DFT results

According to DFT (r2SCAN), Cu2CoGa (F-43m, #216) has a 400–700 nm absorption cross section per volume of a sphere in water in the small-particle limit of 21 μm²/μm³ and a 700–1350 nm absorption cross section per volume of a sphere in water in the small-particle limit of 4.2 μm²/μm³.
According to DFT (r2SCAN), Ti2CrIr (P4/mmm, #123) has a 400–700 nm absorption cross section per volume of a sphere in water in the small-particle limit of 8.6 μm²/μm³ and a 700–1350 nm absorption cross section per volume of a sphere in water in the small-particle limit of 3.9 μm²/μm³.
According to DFT (r2SCAN), Hf5Co4 (C2/m, #12) has a 400–700 nm absorption cross section per volume of a sphere in water in the small-particle limit of 13 μm²/μm³ and a 700–1350 nm absorption cross section per volume of a sphere in water in the small-particle limit of 4.2 μm²/μm³.
At the DFT (r2SCAN) level, ScZnGe (Pnma, #62) shows a 400–700 nm absorption cross section per volume of a sphere in water in the small-particle limit of 12 μm²/μm³ and a 700–1350 nm absorption cross section per volume of a sphere in water in the small-particle limit of 4.8 μm²/μm³.
According to DFT (r2SCAN), Sc2SbS (R-3m, #166) has a 400–700 nm absorption cross section per volume of a sphere in water in the small-particle limit of 17 μm²/μm³ and a 700–1350 nm absorption cross section per volume of a sphere in water in the small-particle limit of 10 μm²/μm³.
At the DFT (r2SCAN) level, PdPtCu2 (Fm-3m, #225) shows a 400–700 nm absorption cross section per volume of a sphere in water in the small-particle limit of 18 μm²/μm³ and a 700–1350 nm absorption cross section per volume of a sphere in water in the small-particle limit of 5.2 μm²/μm³.
At the DFT (r2SCAN) level, VWCoIr (Pmmm, #47) shows a 400–700 nm absorption cross section per volume of a sphere in water in the small-particle limit of 8.5 μm²/μm³ and a 700–1350 nm absorption cross section per volume of a sphere in water in the small-particle limit of 3.4 μm²/μm³.
According to DFT (r2SCAN), ThRh2Si2 (I4/mmm, #139) has a 400–700 nm absorption cross section per volume of a sphere in water in the small-particle limit of 17 μm²/μm³ and a 700–1350 nm absorption cross section per volume of a sphere in water in the small-particle limit of 6.1 μm²/μm³.
According to DFT (r2SCAN), YPtAsO (P4/nmm, #129) has a 400–700 nm absorption cross section per volume of a sphere in water in the small-particle limit of 8.1 μm²/μm³ and a 700–1350 nm absorption cross section per volume of a sphere in water in the small-particle limit of 19 μm²/μm³.
According to DFT (r2SCAN), Ca2PtAg (Fm-3m, #225) has a 400–700 nm absorption cross section per volume of a sphere in water in the small-particle limit of 31 μm²/μm³ and a 700–1350 nm absorption cross section per volume of a sphere in water in the small-particle limit of 6.6 μm²/μm³.
According to r2SCAN+rVV10, Ca4PtBiO (I4mm) has a 400–700 nm absorption cross section per volume of a sphere in water in the small-particle limit of 9.1 μm²/μm³ and a 700–1350 nm absorption cross section per volume of a sphere in water in the small-particle limit of 7.0 μm²/μm³.
According to r2SCAN+rVV10, Y8GeAs3Te3 (R-3m) has a 400–700 nm absorption cross section per volume of a sphere in water in the small-particle limit of 12 μm²/μm³ and a 700–1350 nm absorption cross section per volume of a sphere in water in the small-particle limit of 13 μm²/μm³.
At the DFT (r2SCAN) level, Ba3Cu2Si4 (C2/m, #12) shows a 400–700 nm absorption cross section per volume of a sphere in water in the small-particle limit of 15 μm²/μm³ and a 700–1350 nm absorption cross section per volume of a sphere in water in the small-particle limit of 7.8 μm²/μm³.
At the DFT (r2SCAN) level, WIr3 (Pmmn, #59) shows a 400–700 nm absorption cross section per volume of a sphere in water in the small-particle limit of 6.2 μm²/μm³ and a 700–1350 nm absorption cross section per volume of a sphere in water in the small-particle limit of 2.7 μm²/μm³.
According to DFT (r2SCAN), La3Pd2In3 (C2/m, #12) has a 400–700 nm absorption cross section per volume of a sphere in water in the small-particle limit of 22 μm²/μm³ and a 700–1350 nm absorption cross section per volume of a sphere in water in the small-particle limit of 5.4 μm²/μm³.
At the DFT (r2SCAN) level, Mg6In2Sn (P4_2/mnm, #136) shows a 400–700 nm absorption cross section per volume of a sphere in water in the small-particle limit of 5.9 μm²/μm³ and a 700–1350 nm absorption cross section per volume of a sphere in water in the small-particle limit of 1.7 μm²/μm³.
At the DFT (r2SCAN) level, Ta2Pd (Fmmm, #69) shows a 400–700 nm absorption cross section per volume of a sphere in water in the small-particle limit of 13 μm²/μm³ and a 700–1350 nm absorption cross section per volume of a sphere in water in the small-particle limit of 4.0 μm²/μm³.
According to DFT (r2SCAN), Zr2ZnAl3 (R-3m, #166) has a 400–700 nm absorption cross section per volume of a sphere in water in the small-particle limit of 12 μm²/μm³ and a 700–1350 nm absorption cross section per volume of a sphere in water in the small-particle limit of 4.1 μm²/μm³.
According to DFT (r2SCAN), Hf4C2S (R-3m) has a 400–700 nm absorption cross section per volume of a sphere in water in the small-particle limit of 17 μm²/μm³ and a 700–1350 nm absorption cross section per volume of a sphere in water in the small-particle limit of 4.2 μm²/μm³.
According to DFT (r2SCAN), TiRuRhZn (P4mm) has a 400–700 nm absorption cross section per volume of a sphere in water in the small-particle limit of 9.0 μm²/μm³ and a 700–1350 nm absorption cross section per volume of a sphere in water in the small-particle limit of 5.3 μm²/μm³.
At the DFT (r2SCAN) level, Hf2Co3Ir (R-3m) shows a 400–700 nm absorption cross section per volume of a sphere in water in the small-particle limit of 11 μm²/μm³ and a 700–1350 nm absorption cross section per volume of a sphere in water in the small-particle limit of 3.7 μm²/μm³.
According to DFT (r2SCAN), Mn6Si2B (P-62m, #189) has a 400–700 nm absorption cross section per volume of a sphere in water in the small-particle limit of 16 μm²/μm³ and a 700–1350 nm absorption cross section per volume of a sphere in water in the small-particle limit of 5.2 μm²/μm³.
At the DFT (r2SCAN) level, ScMg4Zn7 (P3m1, #156) shows a 400–700 nm absorption cross section per volume of a sphere in water in the small-particle limit of 9.2 μm²/μm³ and a 700–1350 nm absorption cross section per volume of a sphere in water in the small-particle limit of 2.8 μm²/μm³.
According to DFT (r2SCAN), Cu2AuZn (Pmm2, #25) has a 400–700 nm absorption cross section per volume of a sphere in water in the small-particle limit of 28 μm²/μm³ and a 700–1350 nm absorption cross section per volume of a sphere in water in the small-particle limit of 1.0 μm²/μm³.